| formula | case | method | Bader charge of Cu (one atom 3.6 Å from the defect's centre) [e] | Bader charge of O (one atom 3.9 Å from the defect's centre) [e] | Bader charge of Cu (one atom 5.1 Å from the defect's centre) [e] |
|---|---|---|---|---|---|
| cuprite Cu<sub>2</sub>O | V<sub>O</sub>-Mg<sub>Cu</sub> complex, q = -1 | DFT-r2SCAN | 0.25 | -1.10 | 0.20 |